{"compound": "hexagonal RbLaV2O7", "space_group": "P6_3/mmc", "method": "hybrid DFT (HSE06)", "theoretical band gap [eV]": 4.65}
{"compound": "Si: silicon with 1 B added and 2 Si removed, structure 0d16e6", "method": "PBEsol", "energy from the start [eV]": -2.80}
{"compound": "orthorhombic Dy2S3", "space_group": "Pnma", "method": "hybrid DFT (HSE06)", "remark": "4f levels left out", "theoretical band gap [eV]": 1.48, "observed": "band gap 1.77 eV (orthorhombic)"}
{"compound": "rhombohedral Na2GeTeO6", "space_group": "R3", "method": "DFT (r2SCAN)", "density [g/cm³]": 4.74, "energy above competing phases [meV/atom]": -44, "cohesive energy [eV/atom]": 4.22}
{"compound": "cubic Pa3Si", "space_group": "Pm-3m", "method": "DFT (PBE)", "density [g/cm³]": 13.56, "cohesive energy [eV/atom]": 6.66, "states at Fermi level [per eV per atom]": 2.32}
{"compound": "RbLiWO4", "space_group": "I-4", "method": "DFT (r2SCAN)", "formation energy [eV/atom]": -2.41}
{"compound": "ZrTiAs", "space_group": "I4/mmm", "method": "DFT (r2SCAN)", "formation energy [eV/atom]": -1.10}
{"compound": "orthorhombic RbCaI3", "space_group": "Pnma", "method": "r2SCAN+rVV10", "net magnetic moment [μB/atom]": 0.00}
{"compound": "cubic Ba2FeNbO6", "space_group": "Fm-3m", "method": "DFT (r2SCAN)", "formation energy [eV/atom]": -2.85}
{"compound": "monoclinic Ba2ZnAsN", "space_group": "P2_1/m", "method": "r2SCAN+rVV10", "formation energy [eV/atom]": -0.97}
{"compound": "SrNiO3", "space_group": "C2/m", "method": "r2SCAN+U", "volume [Å³/atom]": 11.9}
{"compound": "orthorhombic CsSrI3", "space_group": "Cmcm", "method": "r2SCAN+rVV10", "volume [Å³/atom]": 46.5}
{"compound": "LuAlO3 perovskite", "system": "(121) facet", "method": "r2SCAN+rVV10", "surface energy [J/m2]": 1.99}
{"compound": "orthorhombic LiBaPt", "space_group": "Pnma", "method": "DFT (r2SCAN)", "net magnetic moment [μB/atom]": 0.00}
{"compound": "hexagonal ordered NbSe1.2S0.8", "space_group": "P-6m2", "method": "DFT (PBE)", "volume [Å³/atom]": 23.5}
{"compound": "rhombohedral TlYSe2", "space_group": "R-3m", "system": "H at an interstitial site", "method": "the study of a defect (r2SCAN+rVV10, against HSE06's band edges)", "defect's formation energy in mid-gap, under the growth that favours it [eV]": 1.43}